With r²SCAN on HSE06 geometries, we obtain for a vacancy–Si defect pair (V_Al–Si_Al) in wurtzite aluminum nitride (charge 0, spin 1, about C1 symmetry, nucleus: Al with 4 N at 1.86 to 1.92 Å, 5.03 Å from the atom with the most spin) a quadrupole coupling eQVzz/h of ²⁷Al of -3.79 MHz and a net spin on the atom (in its Voronoi cell) of -0.002 electrons. With DD-PBE0 on HSE06 geometries, we obtain for substitutional Na on the Al site (Na_Al) in sapphire (alumina) (charge +1, spin 3/2, about C3 symmetry, nucleus: Al with 6 O at 1.78 to 2.03 Å, 1.96 Å from the atom with the most spin, mean of 3 alike) (remark: the ground state is unsure) a quadrupole coupling eQVzz/h of ²⁷Al of 5.03 MHz and a net spin on the atom (in its Voronoi cell) of -0.007 electrons.